First-principles data

Within r²SCAN, V substituting for Nb (site 1 of 2) in Ti5Nb3N8 in P-1 (1 in 6) is found to have a mean density of states in a window of roughly ±0.4 eV centred on E<sub>F</sub> of 0.432 states/eV per atom, a spin polarization near the Fermi level of 3.30 %, a total spin magnetic moment of the cell of 1.385 Bohr magnetons and a largest single-site spin moment (m<sub>max</sub>) of 1.580 Bohr magnetons.
Within HSE06, a neutral vacant Pd site (Va<sub>Pd</sub>) (site 1 of 4) in Mg<sub>2</sub>TaPd<sub>9</sub> in #123 (24-atom simulation cell) is found to have a mean density of states in a window of roughly ±0.4 eV centred on E<sub>F</sub> of 0.404 states/eV per atom.
Within SOGGA11, a neutral O interstitial in V5B2Ge in I4/mcm (32-atom cell) is found to have a mean density of states in a window of roughly ±0.4 eV centred on E<sub>F</sub> of 0.472 states/eV per atom.
Within rev-vdW-DF2, TaSn<sub>4</sub>S<sub>7</sub>Se<sub>3</sub> in #156 is found to have a mean density of states in a window of roughly ±0.4 eV centred on E<sub>F</sub> of 0.179 states/eV per atom.
Within r²SCAN, Ti<sub>6</sub>Fe<sub>3</sub>CoZn<sub>2</sub> in #107 (remark: doubtful) is found to have a mean density of states in a window of roughly ±0.4 eV centred on E<sub>F</sub> of 0.595 states/eV per atom, a spin polarization near the Fermi level of 18.67 % and a largest single-site spin moment (m<sub>max</sub>) of 1.631 Bohr magnetons.
Ta substituting for Hf in Sc5HfCu4 in P4/mmm (1 in 4) was studied in GGA-PBEsol, where its mean density of states in a window of roughly ±0.4 eV centred on E<sub>F</sub> equals 0.913 states/eV per atom.
Within r²SCAN, a neutral Mg-on-Au antisite (site 3 of 3) in Ba2MgAu4Ge3 in P-4m2 (30-atom cell) is found to have a mean density of states in a window of roughly ±0.4 eV centred on E<sub>F</sub> of 0.431 states/eV per atom.
Within GGA-PBEsol, Si on the Co site (Si<sub>Co</sub>) in delafossite PdCoO<sub>2</sub> (1 out of 7) is found to have a mean density of states in a window of roughly ±0.4 eV centred on E<sub>F</sub> of 0.364 states/eV per atom.